Computed values

trigonal MoZnInF₆ (P312) / DFT-r2SCAN / calculated band gap: 2.60 eV
triclinic HfCu₈In₃ (P1), neutral indium monovacancy (V_In) (next to 12 Cu, 3 Hf and 1 In), 36-atom simulation cell / DFT-r2SCAN / density of states within about 0.4 eV of the Fermi level: 0.273 states/eV per atom
CrCo3 (P63/mmc), (0001) surface, 7.8 Å film / TM (remark: doubtful) / net moment: 0.33 μB/atom
MgZr2Ir3 (P4/mmm) / PET-OMat-S (machine-learned potential) / energy of formation: -0.76 eV/atom
monoclinic BaO₆Br₂ (C2/c), neutral bromine monovacancy (V_Br), vs. pure elements, 36 atoms/cell / MACE-MPA-0 (machine-learned potential) / defect formation energy: 1.23 eV
Fe7Ni (I4/mmm), neutral Ni-on-Fe antisite (site 2 of 3), 32-atom cell, Fe-rich / r2SCAN+rVV10 / defect formation energy: 0.35 eV
orthorhombic Ru₅PdGa₆ (Immm), (001) slab, 12.7 Å thick layer / DFT-r2SCAN / surface energy: 1.91 J/m2
orthorhombic MgScPt₄Si₂ (Amm2), neutral silicon monovacancy (V_Si) (6-fold site), 24-atom simulation cell / DFT-r2SCAN / density of states within about 0.4 eV of the Fermi level: 0.369 states/eV per atom
tetragonal Ag₄Al (I4/m) / r2SCAN-L (remark: doubtful: it includes the strain energy of another functional's geometry) / energy of formation: -0.01 eV/atom
orthorhombic Mg₃CdZn₂O₆ (Pmm2), aluminum substituting for zinc (Al_Zn) (site 1 of 2), 1-in-8 replacement / DFT-PBEsol / calculated widest gap near the Fermi level: 1.185 eV / calculated gap between filled and empty levels: 0.000 eV
tetragonal CaCoF₄ (I4₁/a), (101) slab, 9.4 Å thick layer / PBEsol+DMFT / largest lasting moment of a d shell in the paramagnet: 2.941 μB / largest instantaneous moment of a d shell: 2.951 μB
tetragonal Zr₄PtSi (P4/mcc), (101) slab, 6.2 Å thick layer / DFT-r2SCAN / calculated band gap: 0.00 eV
V2Pd9Bi (P4/mmm), neutral Bi-on-Pd antisite (site 4 of 4), 24-atom cell / DFT-r2SCAN / density of states within about 0.4 eV of the Fermi level: 0.723 states/eV per atom / spin polarisation near the Fermi level: 45.78 % / net spin moment of the cell: 7.395 μB / largest spin moment on one atom: 1.889 μB
hexagonal Ga₂S₃, arsenic substituting for gallium (As_Ga) (site 1 of 2), 1-in-12 replacement / PET-OMat-S (machine-learned potential) / substitution energy: 2.12 eV
orthorhombic ordered FrBr₀.₈I₀.₂ (Immm), (100) slab, 5.2 Å thick layer / HSEsol / calculated band gap: 4.41 eV
orthorhombic ZrCuGa (Pnma), (010) slab, 6.2 Å thick layer / DFT-HSE06 / calculated band gap: 0.00 eV
monoclinic YAlGe₂O₇ (C2), neutral germanium monovacancy (V_Ge), 33-atom simulation cell / PBEsol+SOC / net spin moment of the cell: 3.995 μB / largest spin moment on one atom: 1.103 μB / largest orbital moment on one atom, in size: 0.006 μB
trigonal Ba₃YFe₂O₉ (P3̄m1), neutral barium monovacancy (V_Ba) (site 2 of 2), vs. pure elements, 30 atoms/cell / DFT-HSE06 (remark: doubtful: it includes the strain energy of another functional's geometry) / defect formation energy: 9.16 eV
β-Tm₂Si₂O₇ / DFT-PBEsol (remark: not the ground state) / largest spin moment on one atom: 1.856 μB
monoclinic AgGaP₂S₆ (C2) / DFT (LDA) / onset of strong absorption (10 per μm): 2.627 eV / reflectance at 589 nm: 26.54 % / refractive index at 589 nm: 3.115 / extinction coefficient at 589 nm: 0.168 / refractive index at 193 nm: 2.552 / extinction coefficient at 193 nm: 2.071
monoclinic Ag₂H₂OFI (P2₁), neutral silver monovacancy (V_Ag) (7-fold site), vs. pure elements, 28 atoms/cell / vdW-DF / defect formation energy: 1.23 eV
tetragonal ordered Zr₀.₂Ti₀.₈ (I4/m) / MS-B86bl / calculated band gap: 0.00 eV
Nb2TiVO8 (Imm2), (100) surface, 10.0 Å film / DFT-r2SCAN (remark: doubtful: a label or description may not fit the structure that was computed) / largest spin moment on one atom: 1.958 μB
rhombohedral Si₃C (R3), neutral silicon-on-carbon antisite (Si_C) (site 3 of 3), 48-atom simulation cell / DFT-r2SCAN / largest shift of a host atom: 0.315 Å